Calculated properties

According to DFT-PBE, aluminium (Im3̄m, no. 229) has a density of 2.641 g/cm³, a mean distance to the nearest neighbour of 2.804 Å, a lattice constant a of 3.237 Å and a shortest distance from Al to another atom of 2.804 Å. In the lab, Al (phase not stated) shows a density of 2.7 g/cm³ (4.2 K, 99.7% purity).
At the DFT-PBEsol level, platinum monosilicide (P6₃/mmc, no. 194) (at 12 gigapascals) shows a density of 12.48 g/cm³, a mean distance to the nearest neighbour of 2.467 Å and a shortest distance from Pt to another atom of 2.467 Å. In the lab, PtSi (orthorhombic, Pnma) at ambient pressure shows a density of 12.4 g/cm³ (298 K).
At the DFT-PBEsol level, AgNa₇O₄ (R3̄m, no. 166) shows a density of 2.281 g/cm³, a mean distance to the nearest neighbour of 2.121 Å, a lattice constant a of 7.159 Å, a lattice constant c of 16.37 Å and a mean distance from the Na site to its 2 nearest neighbours of 2.163 Å.
At the DFT-PBEsol level, GeSc₂Te₄ (Cccm, no. 66) shows a density of 5.688 g/cm³, a mean distance to the nearest neighbour of 2.884 Å, a lattice constant a of 8.298 Å, a lattice constant b of 11.56 Å and a lattice constant c of 8.194 Å.
At the DFT-PBEsol level, Pb₃HfZrO₇ (I4mm, no. 107) shows a density of 9.273 g/cm³, a mean distance to the nearest neighbour of 2.154 Å, a lattice constant a of 4.091 Å, a lattice constant c of 21.47 Å and a mean distance from the Pb site to its first shell of neighbours of 2.843 Å.
At the DFT-PBEsol level, pyrite-type osmium ditelluride shows a density of 11.32 g/cm³, a mean distance to the nearest neighbour of 2.645 Å, a lattice constant a of 6.394 Å and a mean distance from the Te site to its 4 nearest neighbours of 2.694 Å. In the lab, it shows a = 6.38 Å (C2 (pyrite type), diffraction).
According to DFT-PBEsol, Zn₂TeSe (P6̄m2, no. 187) has a density of 4.866 g/cm³, a mean distance to the nearest neighbour of 2.470 Å, a lattice constant a of 4.193 Å, a lattice constant c of 22.68 Å and a mean distance from the Zn site to its first shell of neighbours of 2.552 Å.
At the PBE+D3(BJ) level, WReS₂Te₂ (P6̄m2, no. 187) shows a density of 9.607 g/cm³, a mean distance to the nearest neighbour of 2.566 Å, a lattice constant a of 3.237 Å, a lattice constant c of 13.13 Å and a mean distance from the W site to its 6 nearest neighbours of 2.428 Å.
At the DFT-r2SCAN level, cubic ruthenium ditelluride shows a density of 8.861 g/cm³, a mean distance to the nearest neighbour of 2.667 Å, a lattice constant a of 6.440 Å and a mean distance from the Ru site to its 6 nearest neighbours of 2.667 Å. As measured, it has a density of 9.066 g/cm³ (pyrite) and a = 6.36 Å (C2 (pyrite type)).
At the DFT-PBEsol level, barium aluminum tantalate (Fm3̄m, no. 225) (C2/m symmetry prior to optimization) shows a density of 7.682 g/cm³, a mean distance to the nearest neighbour of 2.138 Å, a lattice constant a of 7.938 Å and a shortest distance from Al to another atom of 1.966 Å.
According to rev-vdW-DF2, InB3N2P2 (P3m1) has a density of 3.537 g/cm³, a mean distance to the nearest neighbour of 1.861 Å, a lattice constant a of 3.109 Å, a lattice constant c of 13.30 Å and a mean distance from the In site to its 3 nearest neighbours of 2.034 Å.
At the DFT-PBEsol level, lead(II) titanate (Amm2, no. 38) shows a density of 8.177 g/cm³, a mean distance to the nearest neighbour of 1.988 Å, a lattice constant a of 3.889 Å, a lattice constant b of 5.581 Å and a lattice constant c of 5.672 Å. Measurements on PbTiO3 (P4mm) find a density of 7.78 g/cm³ (ceramic).